DFT results

An isolated 1.83 nm thick (110) slab of TiAl (P4/mmm) (four-atom-cell indexing, 13 atomic layers, symmetric Al termination, T = 300 K, current direction [001]) was studied in RPBE on rescaled r²SCAN geometries (remark: not checked against measurements; functionals differ widely on its moments), where its width-normalised ballistic conductance for a chemical potential shift of -0.2 eV equals 14.3 G₀/nm, its width-normalised ballistic conductance for a chemical potential shift of -0.1 eV equals 14.2 G₀/nm, its width-normalised ballistic conductance for a chemical potential shift of +0.1 eV equals 14.6 G₀/nm and its width-normalised ballistic conductance for a chemical potential shift of +0.2 eV equals 15.4 G₀/nm. A free-standing 1.12 nm thick (110) film of W (Im-3m) (5 atomic layers, with 7 N atoms/nm² adsorbed in an ordered layer on the top face, 300 K, current along [1-1-1]) was studied in PBEsol + non-self-consistent spin-orbit coupling on rescaled r²SCAN geometries (remark: not checked against measurements), where its width-normalised ballistic conductance for a chemical potential shift of -0.2 eV equals 11.3 G₀/nm, its width-normalised ballistic conductance for a chemical potential shift of -0.1 eV equals 11.4 G₀/nm, its width-normalised ballistic conductance for a chemical potential shift of +0.1 eV equals 11.5 G₀/nm and its width-normalised ballistic conductance for a chemical potential shift of +0.2 eV equals 11.5 G₀/nm.